{"formula": "rhombohedral CdMgO₆Sn₂", "sg": "R3", "xc": "SevenNet-l3i5+D3(BJ) (machine-learned potential)", "lowest optical phonon at the zone centre (negative if imaginary) [cm⁻¹]": 114.3}
{"formula": "LaNbO4", "sg": "I41/a", "case": "+0.5% biaxial strain in the (001) plane", "xc": "GGA-PBE", "lowest optical phonon at the zone centre (negative if imaginary) [cm⁻¹]": 93.28}
{"formula": "Ga3AsSb2", "sg": "Imm2", "xc": "PET-MAD-S 1.6 (machine-learned potential)", "lowest optical phonon at the zone centre (negative if imaginary) [cm⁻¹]": 65.33}
{"formula": "tetragonal Hf₃O₉PbSr₂", "sg": "P4/mmm", "xc": "MACE-MPA-0 (machine-learned potential)", "lowest optical phonon at the zone centre (negative if imaginary) [cm⁻¹]": -84.68}
{"formula": "trigonal ordered In₀.₅Ga₀.₅N", "sg": "P3m1", "xc": "GFN1-xTB (tight binding)", "lowest optical phonon at the zone centre (negative if imaginary) [cm⁻¹]": 78.82}
{"formula": "cubic AuGa₂Li", "sg": "Fm3̄m", "xc": "GGA-PBE", "lowest optical phonon at the zone centre (negative if imaginary) [cm⁻¹]": 98.02}
{"formula": "BiSbSe₃", "case": "atomically thin sheet", "xc": "GGA-PBEsol", "lowest optical phonon at the zone centre (negative if imaginary) [cm⁻¹]": 45.37}
{"formula": "orthorhombic Cd₂HgS₃", "sg": "Imm2", "case": "ε_biax = -1.5% in the (001) plane", "xc": "Stillinger-Weber (force field)", "lowest optical phonon at the zone centre (negative if imaginary) [cm⁻¹]": 85.71}
{"formula": "rhombohedral Cu₃In₂Ni₃", "sg": "R3̄m", "xc": "GGA-PBE", "lowest optical phonon at the zone centre (negative if imaginary) [cm⁻¹]": 44.96}
{"formula": "CsNaF2", "sg": "P4/mmm", "xc": "GGA-PBEsol", "lowest optical phonon at the zone centre (negative if imaginary) [cm⁻¹]": -163.1, "mean electronic relative permittivity": 2.199, "long-wavelength refractive index (mean over directions)": 1.483, "birefringence (extraordinary less ordinary index)": -0.010}
{"formula": "cubic HfOs", "sg": "Pm3̄m", "case": "(111) plane strained biaxially by +2%, remaining dimensions unchanged", "xc": "GGA-PBE", "lowest optical phonon at the zone centre (negative if imaginary) [cm⁻¹]": 131.6}
{"formula": "rhombohedral ordered In₀.₅Al₀.₅Sb", "sg": "R3m", "xc": "GGA-PBEsol", "lowest optical phonon at the zone centre (negative if imaginary) [cm⁻¹]": 37.46}
{"formula": "HgZnS2", "sg": "P3m1", "xc": "GGA-PBEsol", "lowest optical phonon at the zone centre (negative if imaginary) [cm⁻¹]": 38.54}
{"formula": "trigonal CoFeMn", "sg": "P3m1", "xc": "PET-OMat-S (machine-learned potential)", "lowest optical phonon at the zone centre (negative if imaginary) [cm⁻¹]": 138.9}
{"formula": "rock-salt TiN", "sg": "Fm-3m", "case": "-1% uniaxial strain along [110]", "xc": "MEAM (force field)", "lowest optical phonon at the zone centre (negative if imaginary) [cm⁻¹]": 536.9}
{"formula": "SnSi11", "sg": "C2", "xc": "PET-OMat-S (machine-learned potential)", "lowest optical phonon at the zone centre (negative if imaginary) [cm⁻¹]": 100.7}
{"formula": "wurtzite Si₀.₅Ge₀.₅", "case": "[0001] axis strained uniaxially by -2.4%", "xc": "r²SCAN", "lowest optical phonon at the zone centre (negative if imaginary) [cm⁻¹]": 70.63}
{"formula": "ilmenite-type O₃SnZn", "case": "ε_biax = +1% in the (0001) plane", "xc": "PET-OMat-S (machine-learned potential)", "lowest optical phonon at the zone centre (negative if imaginary) [cm⁻¹]": 108.0}
{"formula": "orthorhombic InRbSe", "sg": "Cmcm", "xc": "MACE-MPA-0 (machine-learned potential)", "lowest optical phonon at the zone centre (negative if imaginary) [cm⁻¹]": -57.65}
{"formula": "K2S", "sg": "Fm-3m", "xc": "r2SCAN+D3(BJ)", "lowest optical phonon at the zone centre (negative if imaginary) [cm⁻¹]": 134.4}
{"formula": "1T-Se₂Ti", "sg": "P3̄m1", "case": "ε_biax = +1% in the (0001) plane", "xc": "LDA", "lowest optical phonon at the zone centre (negative if imaginary) [cm⁻¹]": 143.7}
{"formula": "tetragonal La₂O₆TiV", "sg": "P4/mmm", "xc": "MACE-MPA-0 (machine-learned potential)", "lowest optical phonon at the zone centre (negative if imaginary) [cm⁻¹]": -74.90}
{"formula": "hexagonal CdS", "sg": "P6₃mc", "xc": "r²SCAN", "lowest optical phonon at the zone centre (negative if imaginary) [cm⁻¹]": 33.50, "mean electronic relative permittivity": 5.452, "long-wavelength refractive index (mean over directions)": 2.335, "measured": "CdS (hexagonal, P63mc): electronic permittivity = 5.3 (298 K); CdS (phase not stated): refractive index = 2.5 (average)"}
{"formula": "trigonal AlCu₂InO₄", "sg": "P3̄m1", "case": "constrained to the Cu₂GaAlO₄ lattice", "xc": "r²SCAN", "lowest optical phonon at the zone centre (negative if imaginary) [cm⁻¹]": 18.79}